| formula | space group | system | method | remark | result |
|---|---|---|---|---|---|
| NbCoGa | No. 189 | - | DFT-r2SCAN | - | electronic density of states near the Fermi level (within about 0.2 eV) 0.516 states/eV per atom |
| WVS2Te2 | No. 187 | magnetic moments reversed on every other (10-10) plane | rev-vdW-DF2 | - | cell volume per atom 21 Å³/atom |
| Ag9Pt | No. 47 | - | DFT-r2SCAN | doubtful: the k-mesh, or the interpolation on it, may be too coarse | electronic density of states near the Fermi level (within about 0.2 eV) 0.294 states/eV per atom |
| Rh8Cu | No. 139 | [001], [100] shear strain component = +3% | GFN1-xTB (tight binding) | - | energy relative to the unstrained structure 2.002 meV per atom; shear component of the stress tensor 1.634 GPa |
| W2MoSiC4 | P3m1 | P3m1 order with 20% unlike pairs | LAK | - | theoretical bandgap 0.0 eV |
| BaZn2O3 | No. 71 | - | rigid-ion Morse (force field) | doubtful: it relaxed to a cell whose proportions differ from the given one's by over 8%; without LO-TO splitting | top zone-centre optical mode 644 cm-1 |
| In4PbGe3Te4 | Pm | - | r2SCAN+rVV10 | - | theoretical bandgap 0.0 eV |
| MgLa3Ce3Sn | P-4m2 | +2% biaxial strain in the (110) plane | DFT-PBEsol | - | electronic density of states near the Fermi level (within about 0.2 eV) 2.949 states/eV per atom; spin polarization near the Fermi level 42.18 %; largest local magnetic moment (spin contribution) 0.851 μ_B; energy relative to the unstrained structure 5.864 meV per atom; average in-plane normal stress (+ tensile, − compressive) 1.667 GPa |